Computed values

formula	system	theory	remark	shift of the mean ΔBE (O 1s − In 3d) from its value in crystalline In₂O₃ [eV]	change in the average O 1s − Ga 2p binding energy difference relative to crystalline β-Ga₂O₃ [eV]	shift of the mean ΔBE (O 1s − Zn 2p) from its value in crystalline ZnO [eV]
underdense amorphous InGaZnO₄ of density 5.24 g/cm³	defect-free, quenched sample 6	r²SCAN ΔSCF	such values missed their lab check; a learned potential made the glass	0.21	-0.21	-0.40